Computed values

Calculations on a neutral H_i center in tetragonal BaAu2O2 (I41/amd, tetragonal) (30-atom supercell) with DFT-r2SCAN yield a total magnetic moment per cell of 1 Bohr magnetons and a largest single-site spin moment (m_max) of 0.152 Bohr magnetons.
With r2SCAN+SOC, we obtain for AlB2-type YB2 an electronic density of states near the Fermi level (within about 0.4 eV) of 0.296 states/eV per atom.